According to optB86b-vdW, D019 WIr3 [P63/mmc] has a DOS near E$_F$ (about ±0.4 eV) of 0.583 states/eV per atom. According to r²SCAN, LaHBrI [R3m] (at 2 gigapascals) has a calculated lowest direct bandgap of 3.723 eV.